DFT results

| formula | symmetry | theory | interband ε2 at 0.5 eV | interband ε2 at 0.75 eV | interband ε2 at 1 eV | interband ε2 at 1.25 eV | interband ε2 at 1.5 eV | interband ε2 at 2 eV |
|---|---|---|---|---|---|---|---|---|
| CuAgAuGa intermetallic | F-43m | DFT (r2SCAN) | 59 | 32 | 10 | 4.9 | 2.8 | 1.3 |